Calculated properties

chemisorbed O on 1 ML Pd/Pt(111) after dosing 3 L of O2 at 350 K; r2SCAN (VASP); adsorption energy E_ads of the final O adatoms -1.45 eV; average O adsorption energy -1.45 eV
chemisorbed O on 1 ML Pd/Ru(0001) after dosing 10 L of O2 at 450 K; BEEF-vdW (VASP); adsorption energy E_ads of the final O adatoms -0.62 eV; average O adsorption energy -0.61 eV